- clean (110)-oriented RuAl surface, surface Ru atom (bonded to 6 Al and 4 Ru, and to C and Si of the adsorbate; 0.2 Å above the adsorbate-free surface's top heavy atom) beside reacted SiHMe3 (split into C2H6Si (on Ru), H (on Ru) and CH3 (on Ru)), at a coverage of 1.00/nm²: r2SCAN+rVV10 (remark: other products may be lower) distance from Ru to its nearest bonded Al neighbour 2.60 Å, Ru-Al bond length (max) 2.79 Å, shortest Ru–Ru bond length 2.82 Å, upper end of the Ru–Ru bond-length range 3.15 Å, Ru–C bond length to the adsorbate 2.20 Å, Ru–Si bond length to the adsorbate 2.43 Å